| Crystal | Case | Theory | Remark | Quadrupole coupling eQVzz/h of ⁶⁹Ga [MHz] | Net spin on the atom (in its Voronoi cell) [electrons] |
|---|---|---|---|---|---|
| alpha-GaN | nitrogen vacancy, charge +2, spin 1/2, about C3v symmetry, nucleus: Ga with 3 N at 1.89 to 1.90 Å, with the most spin, mean of 3 alike | PBEsol on HSE06 geometries | this charge is never the stable one | 80.6 | 0.148 |